amorphous In-Ga-Zn oxide (In:Ga:Zn = 4:2:3), In atom (neighbours O at 2.07, 2.12, 2.13, 2.16 and 2.34 Å; nearest metal Zn at 3.11 Å; 5.35 Å from the defect) at an O vacancy holding one H (charge 0; as H on metal; the missing O was bonded to 3 In; nearest metals In at 2.1 Å, In at 2.2 Å, In at 2.3 Å, Ga at 3.0 Å and Zn at 3.4 Å)
functional: LAK on r2SCAN geometries
remark: not checked against measurements; a learned potential made the glass; it may ionize in a larger cell; the isotropic part lacks core polarization; this form is never the stable one in HSE06
Fermi contact term for ¹¹⁵In: 94.0 MHz
¹¹⁵In A-tensor principal value (smallest by absolute value): 93.0 MHz
¹¹⁵In hyperfine interaction along the principal axis of second-strongest coupling: 93.0 MHz
principal ¹¹⁵In hyperfine coupling constant of greatest magnitude: 95.0 MHz

α-quartz SiO2 (P3221), C on O's site next to interstitial K, charge 0, spin 1/2, about C1 symmetry, nucleus: Si with 3 O at 1.61 to 1.62 Å and 1 C at 1.82 Å, 1.82 Å from the atom with the most spin
functional: PBEsol on HSE06 geometries
N↑ − N↓ in the atom's Voronoi cell: 0.014 electrons

Cu_Al at the Al$_{3}$Sc(111)//Ti(0001) CSL interface, areal solute density 1/0.87 nm⁻², commensurate 1:4 surface cells, θ = 0°, ε(Ti) = -1.6%, -1.6%
functional: r2SCAN
remark: this method missed its lab check; an idealized interface, with no sites tried inside the Ti; the conductor would break within itself first
Rice-Wang change in work of separation per solute atom, solute on the Al$_{3}$Sc fracture surface (negative if embrittling): 0.21 eV
ΔW$_{sep}$/A, solute on the Al$_{3}$Sc fracture surface: 0.04 J/m2

HfZrO$_{4}$ (Pc), F incorporated on the O sublattice next to Ti incorporated on the Hf sublattice, polar orthorhombic phase, Hf and Zr in alternate (001) planes, charge +2, spin 1/2, on the O site with 1 Hf and 2 Zr at a mean 2.11 Å, about C1 symmetry, nucleus: O with 2 Hf at 2.06 to 2.11 Å and 1 Zr at 2.19 Å, 2.78 Å from the atom with the most spin
functional: HSE06
p contribution to the site's PAW-sphere spin magnetisation: 0.023 electrons

hydroxylated monoclinic HfO2(-111), with 2.3 terminal OH and 2.3 bridging OH per nm², N atom (in C8H24N4Ta; bonded to 2 C and Ta; one of 3 alike) of the adsorbed product of the step O-H* + Ta(NMe2)5 → O-Ta(NMe2)4* + HNMe2, coverage 0.76 per nm²
functional: r2SCAN ΔSCF on r2SCAN+rVV10 geometries
remark: not checked against measurements; the product may have lower forms
ΔBE(N 1s) referenced to N with 2 C neighbors and one Ta neighbor in gaseous Ta(NMe2)5, 5-atom average: 0.11 eV
initial-state N 1s binding energy shift vs. N bonded to 2 C and Ta in gas-phase Ta(NMe2)5, mean of 5 such atoms: 1.03 eV
final-state contribution to the N 1s core-level shift vs. N bonded to 2 C and Ta in gas-phase Ta(NMe2)5, averaged over 5 such atoms: -0.92 eV

non-crystalline In-Ga oxide of metal composition In:Ga = 3:1, In atom (bonded to 4 O; to 5 O without the defect; 2.17 Å from the defect) at an O vacancy with one H 2.3 Å away (charge -1; as H on metal; the missing O was bonded to 4 In; the metals nearest to the vacant site are Ga at 1.6 Å, In at 2.2 Å, In at 2.3 Å, In at 2.6 Å and In at 3.7 Å)
functional: r2SCAN
remark: such values missed their lab check, which had only other elements; a learned potential made the glass; it may ionize in a larger cell; metals trap two of the electrons, and in HSE06 such forms are almost never as stable as charge +1
¹¹⁵In C_Q: 327 MHz
asymmetry parameter η of the electric field gradient tensor: 0.24

α-Al$_{2}$O$_{3}$, Zr incorporated on the Al sublattice next to Zr incorporated on the Al sublattice, charge +1, spin 1/2, about D3 symmetry, nucleus: Al with 6 O at 1.83 to 2.01 Å, 3.51 Å from the atom with the most spin, mean of 6 alike
functional: HSE06
remark: the isotropic part lacks core polarization
principal ²⁷Al hyperfine coupling of smallest magnitude: 1.80 MHz
principal ²⁷Al hyperfine coupling of second-largest magnitude: 1.83 MHz
principal ²⁷Al hyperfine coupling of largest magnitude: 2.93 MHz

RuSi (Pm-3m), Ta diffusion by exchange with a vacancy, Ru-site species + V_Ru pair, chemical-potential range cut off by elemental precipitation or spontaneous vacancies, stability against other compounds not imposed
functional: optB86b-vdW on r2SCAN geometries
remark: the same calculation in r2SCAN missed its lab check; an upper bound; diffusion in real samples may be far faster
Q with thermal equilibrium vacancies (Ru-rich limit): 4.53 eV
Q with thermal equilibrium vacancies (Si-rich limit): 3.93 eV

interstitial O at the asymmetric 35.4° grain boundary (1 -4 1)/(-11 -4 5) (Σ27) in fcc Ir, site ranked 88 of 123 from the most stable by a learned potential, 1.06 solute atoms per nm²
functional: PBEsol + Landauer transport
remark: the same calculation in r2SCAN missed its lab check on pure metals' clean boundaries
ΔRA relative to the clean boundary: 0.042 fΩ m²
area-specific resistance: 0.652 fΩ m²
average probability that an electron coming from the (1 -4 1) grain is reflected: 57.6 %
average probability that an electron coming from the (-11 -4 5) grain is reflected: 56.9 %
G/A (Landauer): 0.8773 ×10¹⁵ S/m²

Al(CH$_{3}$)$_{3}$* → Al(CH$_{3}$)$_{2}$* + CH$_{3}$* on Al$_{3}$Ta(110) with Al termination and a N(CH$_{3}$)$_{2}$ precoverage of 3.6 per nm², in-plane cell area 1.4 nm²
functional: harmonic transition-state theory on optB88-vdW//rev-vdW-DF2
remark: the same calculation in rev-vdW-DF2 missed its lab check on clean surfaces' barriers; the saddle has no imaginary mode on a rigid slab; the layer rearranges into a higher form than its reference, and a lower one may exist; the barrier may be too low, as DFT didn't follow the whole path; the saddle is mainly another motion than the bond's breaking
log10(s$_{r}$) at 300 °C, with s$_{r}$ the reactive sticking coefficient without blocking by the layer: -8.6

CH$_{3}$CHI/Pt(111)
functional: optB88-vdW//rev-vdW-DF2
remark: the same calculation in rev-vdW-DF2 missed its lab check
ΔE$_{form}$ with CH$_{4}$, HI and H$_{2}$ gases as the energy reference: 0.24 eV

gas-phase oxidative addition Ru(PhEt) + PH3 → RuH(PhEt)(PH2), PhEt: ethylbenzene
functional: r2SCAN-D4//ωB97X-D3(BJ) (ωB97X-V for some structures)
remark: the same calculation in ωB97M-V missed its lab check on transition metals' reaction enthalpies
heat of reaction ΔH at 298 K: -256.8 kJ mol⁻¹

zircon-type HfSiO$_{4}$, Al incorporated on the Si sublattice next to N incorporated on the O sublattice, energetically preferred configuration in each charge state
functional: HSE06
remark: the supercell may bias an open shell's anisotropy; not checked against measurements
rate of change of the formation energy with equibiaxial tensile strain in (001), charge +3, Fermi level at the top of the valence band: -192 meV/%
strain derivative of the defect formation energy for uniaxial stress along [100] (tensile strain positive), charge state +3, E$_{F}$ at the VBM, minimum over defect orientations: -119 meV/%
strain coefficient of the formation energy (tension positive) for uniaxial loading along [100] with free lateral relaxation, most positive over orientations, charge +3, Fermi level at E$_{V}$: -64 meV/%

amorphous InGaZnO4 (cooled at 3 K/ps), nearest metal to an H on metal at an O vacancy holding two H (charge 0)
functional: HSE06 on r2SCAN geometries
remark: such values missed their lab check, which had only other elements; a learned potential made the glass; some sites include a lasting rearrangement of the glass
site-averaged magnitude of C_Q for ¹¹⁵In (7 sites with In in that position): 324 MHz
unsigned quadrupolar coupling C_Q of the ¹¹⁵In nucleus, lowest value among 7 sites where the species is In: 163 MHz
highest absolute value of C_Q(¹¹⁵In) across 7 sites occupied by indium: 418 MHz
SD (1σ) of abs(C_Q) for ¹¹⁵In over 7 In sites: 95 MHz

amorphous In-Zn oxide (In:Zn = 2:1), O atom (bonded to 2 In and 1 Zn; 3.87 Å from the defect) at interstitial H (charge -1; as H on metal; nearest metals In at 1.8 Å, In at 2.0 Å, Zn at 2.9 Å, Zn at 3.1 Å and In at 3.4 Å)
functional: r2SCAN
remark: not checked against measurements; a learned potential made the glass; usually not the lowest form at this charge; without the cell's charged background, about 0.2 eV higher per unit of positive charge; with the core hole its sign may differ
initial-state contribution to the O 1s binding energy shift from the average over O atoms in the defect-free film: -0.27 eV
O 1s binding energy shift without final-state effects, relative to the same atom in the absence of the defect: -0.11 eV

gas-phase dissociative electron attachment e⁻ + LaCl2(OtBu) → LaCl(OtBu) + Cl⁻
functional: CCSD(T)//ωB97X-D3(BJ)
remark: not checked against measurements
reaction threshold energy from thermochemistry at 0 K: 1.73 eV

a shorted capacitor of polar (Pca21) ZrO2 (001) between Nb(110) electrodes, 8 cation planes thick, bcc Nb strained to fit the film, abrupt single-domain model, polarization counted from cubic fluorite
functional: RPBE on r2SCAN+rVV10 geometries
remark: the same calculation in r2SCAN+rVV10 missed its lab check; includes any change in the interface's bonding
switching-induced shift of the electron injection barrier (P away from minus toward the electrode): 0.17 eV

one H atom on free-standing monolayer h-BN with a four-atom hole (one N and its three neighbours) whose 6 rim atoms each carry one H, activated complex for permeation
functional: r2SCAN+rVV10
remark: changing places with one of the sheet's atoms may be far easier
distance along the surface normal from the sheet mid-plane: 0.00 Å
Bader effective charge of H: 0.00 e
site-projected magnetic moment of H inside its PAW sphere: 0.37 μ_B
shortest distance from the guest H to the sheet's H: 1.89 Å
maximum atomic displacement Δr$_{max}$ within the membrane: 0.06 Å
host-sheet strain energy E$_{strain}$: 0.01 eV

SiO$_{2}$ on (110) silicon, Si atom (bonded to 1 H at 1.51 Å, 1 O at 1.68 Å and 2 Si at 2.32 to 2.35 Å; bonded to the added H; 0.3 Å into the Si from the interface) at interstitial H (charge -1; 1.1 Å into the amorphous SiO2 from the interface) in a stack
functional: r2SCAN ΔSCF on HSE06 geometries
remark: atoms' shifts narrowly missed their lab check; one small model of the interface; the frozen core made Si's shifts 12% too large in test molecules
defect-induced shift in the Si 2p binding energy of the same atom: -0.66 eV

a bilayer of GaSe-type GaInSe2 (Se-In-Ga-Se from the bottom) on ZrSe2 in AbC BccB stacking, sites lettered from the bottom, anions in capitals, strained to a common lattice
functional: rev-vdW-DF2
remark: not checked against measurements
potential step (top vacuum minus bottom vacuum): 249.3 mV
frequency of the shearing vibration between rigid layers: 10.8 cm⁻¹
interlayer breathing mode frequency in the rigid-layer approximation: 27.9 cm⁻¹

reaction C2H2* → 2 CH* on Sc/Si-terminated ScSi(010) (axes c < a < b)
functional: rev-vdW-DF2
remark: this method missed its lab check
activation barrier relative to the adsorbed reactant: 1.36 eV
transition-state energy relative to the gas-phase reactant: -0.73 eV

otherwise H-covered InN(0001), reaction Ga(C2H5)3(g) + NH2* → NH(Ga(C2H5)2)* + C2H6(g) (exchange with a surface group; the two bonds swap partners) at a surface In atom, H on three top atoms in four, a neighbouring In bears H, 1.30 nm² cell
functional: rev-vdW-DF2//r2SCAN+rVV10
remark: not checked against measurements; a higher saddle may lie on the way; a lower path may exist; the saddle covers only a later part of the step; the surface rearranged as it relaxed
activation energy from the start of the reaction path: 1.71 eV
E$_{TS}$ relative to separated reactants: -0.49 eV

CH$_{3}$OH(ad) → CH$_{2}$OH(ad) + H(ad) on EtCp/Ru(10-15) (EtCp precoverage 1.8 × 10¹⁴ cm⁻²), in-plane cell area 1.69 nm²
functional: harmonic transition-state theory on r2SCAN+rVV10//rev-vdW-DF2
remark: the same calculation in rev-vdW-DF2 missed its lab check on clean surfaces' barriers
lg(k$_{fwd}$/s⁻¹) at 200 °C: 8.0
lg(k$_{fwd}$/s⁻¹) at 300 °C: 8.8
lg(k$_{fwd}$/s⁻¹) at 400 °C: 9.4
log10 k$_{b}$ (s⁻¹ per site, unit coverages) at 300 °C: 2.7

the reaction Rh(C2H4)2(acac)* → Rh(C2H4)2* + acac* on Rh(111) precovered with 5.7 NH per nm², 1.57 nm² cell, acac: acetylacetonate
functional: harmonic transition-state theory on rev-vdW-DF2
remark: this method missed its lab check on clean surfaces' barriers; the barrier may be far too high, as the path may not begin at the reactant's lowest pose; may be too fast, as any rise to the separated fragments isn't counted
lg(k$_{fwd}$/s⁻¹) at 200 °C: 2.1
lg(k$_{fwd}$/s⁻¹) at 300 °C: 3.7
lg(k$_{fwd}$/s⁻¹) at 400 °C: 4.9